| Crystal | Symmetry | System | Method | Remark | Result |
|---|---|---|---|---|---|
| a-In–Ga–Zn–O with cation ratio In:Ga:Zn = 1:4:1 | - | O atom (bonded to 1 Ga and 2 Zn; 3.26 Å from the defect) at interstitial H (charge -1; as H on metal; nearest metals Ga at 1.7 Å, Zn at 1.8 Å, Ga at 2.8 Å, Ga at 3.0 Å and Ga at 3.1 Å) | LAK on r²SCAN geometries | such values missed their lab check; a learned potential made the glass; usually not the lowest form at this charge | quadrupole coupling C_Q of ¹⁷O 4.30 MHz |
| F interstitial transport along the (011) twin in MnP-structured NiSi | - | - | PBEsol | not checked against measurements; some host atoms leave their sites in the lowest form | migration barrier (along [100]) 0.86 eV; migration barrier (along [01-1]) 0.69 eV |
| α-aluminum(III) oxide | No. 167 | defect pair of an yttrium atom occupying an aluminum lattice site and an yttrium atom occupying an aluminum lattice site, charge +2, spin 1, about C1 symmetry, nucleus: Y with 9 O at 2.04 to 2.91 Å, part of the defect, 6.14 Å from the atom with the most spin | HSE06 | - | net spin on the atom (in its Voronoi cell) -0.005 electrons; net s spin on the atom (in its PAW sphere) -0.002 electrons; net d spin on the atom (in its PAW sphere) -0.008 electrons; net f spin on the atom (in its PAW sphere) 0.001 electrons |
| β-Si3N4(0001) with 6.0 OH and 6.0 NH per nm² | - | C atom (in C12H33HfN4; bonded to 3 H and C; one of 4 alike) of reacted Hf(NEtMe)4 (turned into C12H33HfN4 (with H from the slab, on O)), coverage 0.67 per nm² | HSE06 ΔSCF on r²SCAN+rVV10 geometries | its lab check passed, but had no case like this; the surface is metastable, as it has a lower form; other products may be lower | core-level C 1s binding energy (from the vacuum level of the adsorbate-free surface, calibrated to one measured line) 290.43 eV |